DFT results

rock-salt BaS (Fm-3m); r²SCAN+rVV10; bulk modulus 47 GPa; vs experiment: bulk modulus 55.1 GPa (diamond-anvil powder XRD)
HfZr7 (Immm, orthorhombic); DFT-r2SCAN; bulk modulus 96 GPa
AcHf2N3 (P-3m1, trigonal); DFT-r2SCAN; bulk modulus 188 GPa
Ca2Sb2Te5 (P-3m1); r²SCAN+rVV10; bulk modulus 34 GPa
Li2Ti6O13 (C2/m); DFT-r2SCAN; bulk modulus 141 GPa
Hf6CN2 (P-31m, trigonal); DFT-r2SCAN; bulk modulus 169 GPa
LiH (lithium hydride) (Fm-3m, cubic); DFT-r2SCAN; bulk modulus 36 GPa; vs experiment: bulk modulus 35.3 GPa (polycrystal, 298 K, isothermal, 6Li isotope, Born-Mayer fit, static compression)
YAuIn (P-62m, hexagonal); DFT-r2SCAN; bulk modulus 93 GPa